Calculated properties

Q: What does rev-vdW-DF2 give for cleavage of chlorine from surface-bound SiCl2, with SiCl and Cl both staying adsorbed, on TaSi2(10-12) terminated by silicon (remark: not checked against measurements)?
A: The reaction energy relative to isolated adsorbed species, without coadsorbate interactions is -0.74 eV.

Q: What does RPBE//r2SCAN+rVV10 give for the reaction SiH2CH3* + H* → SiH2* + CH4(g) (elimination from an adsorbed fragment; the group's CH3 leaves with the other site's H) at two bonded surface atoms (Si-SiH2CH3 and Si-H) on otherwise H-covered Si(110) (1.25 nm² cell) (remark: not checked against measurements; the path's product lies well above the lowest)?
A: The ΔE‡_rev (adsorbed products → TS) is 0.84 eV.

Q: What does a collision-limit estimate on ωB97M(2)//PBE0-D3(BJ) give for the gas-phase reaction Sb(OtBu)3 → Sb(OtBu)2 + OtBu (remark: not checked against measurements)?
A: The log10(k∞,max/s⁻¹) at 200 °C is -15.9, the log10(k∞,max/s⁻¹) at 300 °C is -9.5 and the log10(k∞,max/s⁻¹) at 400 °C is -5.0.

Q: What does hybrid DFT (HSE06) give for an O vacancy near the SiO2/Si3N4 interface (0.4 Å from interface 1 in a-SiO2, coordinated by 2 Si) (remark: one site in one model; the carrier is trapped on other atoms nearby)?
A: The total spin magnetization in charge state -2 is 0.00 μB and the shortest Si···Si separation across the vacancy, charge state -2 is 2.36 Å.

Q: What does DFT (r2SCAN) give for an In atom (bonded to 6 O; to 5 O without the defect; 2.94 Å from the defect) at an O vacancy (charge +2; the missing O was bonded to 4 In; nearest metals In at 2.1 Å, In at 2.3 Å, In at 2.7 Å, In at 2.9 Å and In at 3.2 Å) in amorphous In-Ga-Zn oxide (In:Ga:Zn = 10:1:1) (remark: such values missed their lab check, which had only other elements; a learned potential made the glass)?
A: The QCC C_Q for In-115 is -221 MHz and the quadrupolar asymmetry is 0.52.

Task: estimate the ωB97M-V//ωB97X-D3(BJ) result for gaseous Rh(dmae)2 (name: bis(2-dimethylaminoethoxo)rhodium).
Answer: energy of the optimised cation relative to the vertically ionised molecule -0.32 eV

Q: What does rev-vdW-DF2 give for the loss of one O atom from adsorbed MoOCl4 to the Mo(110) surface, leaving MoCl4* and O* (remark: the saddle has no imaginary mode on a rigid slab; it probably has a faster way to split; further bonds break past the saddle)?
A: The Mo–O distance in the transition state, breaking bond is 2.56 Å, the transition-state net Bader charge of the adsorbate is -2.34 e and the zero-point energy contribution to the forward activation barrier is -0.01 eV.

Q: What does r2SCAN with semicore states give for an O atom (bonded to 2 Ga and 2 Zn at 1.99 to 2.05 Å) in amorphous In-Ga-Zn oxide (In:Ga:Zn = 1:3:6) (defect-free, quenched sample 4) (remark: such values missed their lab check; a learned potential made the glass)?
A: The ¹⁷O quadrupole coupling constant (C_Q) is 3.58 MHz.

Q: What does transition-state theory on HSE06-D3(BJ)//r2SCAN+rVV10 give for the reaction O-H* + HfCp2Cl2 → O-Hf(C5H5)Cl2* + CpH (HfCp2Cl2 = dichlorobis(cyclopentadienyl)hafnium) on amorphous WO3 with 4.1 OH per nm² (a model of tungsten's native oxide) (1.46 nm² cell, gas at 10 Pa) (remark: r2SCAN+rVV10 missed its lab check on sticking probabilities; a lower path may exist; one patch of a glass that a learned potential made; with estimated vibrations)?
A: The common logarithm of the forward reaction rate coefficient (per second, from the adsorbed state) at 250 °C is -1.3.

Q: What does rev-vdW-DF2 give for an adlayer of NiCp on Ni(111) (1.32 nm² cell)?
A: The WF at 0.8 per nm² is 4.76 eV, the adsorbate Bader charge, averaged over the adlayer, at 0.8 adsorbates/nm² is 0.19 e, the WF at 1.5 per nm² is 4.18 eV, the adsorbate Bader charge, averaged over the adlayer, at 1.5 adsorbates/nm² is -0.12 e, the WF at 3.0 per nm² is 4.01 eV and the adsorbate Bader charge, averaged over the adlayer, at 3.0 adsorbates/nm² is -0.15 e.

Q: What does r2SCAN+rVV10 on rescaled rev-vdW-DF2 geometries give for Al/Sc-terminated Al3Sc(111) with one outermost Al atom replaced by Ta (remark: the same calculation in rev-vdW-DF2 missed its lab check on pure metals)?
A: The formation energy of substitutional Ta on the Al site (referenced to the elemental solids) is 1.97 eV and the E_segr from a like site at 4.9 Å depth to this site (negative if exothermic) is 0.51 eV.

Task: estimate the DFT (r2SCAN) result for V_Ru in hcp ruthenium (remark: the same calculation in PBEsol missed its lab check).
Answer: V_rel -4.2 Å³, strain derivative of the formation energy under tensile biaxial strain in the (001) plane 125 meV/% and strain coefficient of the formation energy for uniaxial stress along [100], tension positive 46 meV/%